First-principles data

Formula & System & Method & Remark & Polarization switching barrier [meV per formula unit] & Total energy change on polarization reversal with the dopant configuration frozen [meV per formula unit] & Spontaneous polarisation along c, taken as half the switched charge [μC/cm2] \\
\hline
ZrO$_2$ (polar orthorhombic, Pca2_1) with Mg on 3.12% of cation sites and O-site vacancies of which 1.56% of O sites are compensating and 1.56% uncompensated & stress-free, one quasi-random Zr31MgO62 cell, uniform polarization reversal through the tetragonal structure & PBEsol & not checked against measurements & 37.4 & 14.7 & 50.3 \\